DFT results

tetragonal In3P2As in P-4m2, No. 115, ordered, space group P-4m2, 22% unlike pairs; LDA (remark: doubtful: it includes the strain energy of another functional's geometry); energy relative to the P-4m2 order with 44% unlike pairs -0.433 meV/atom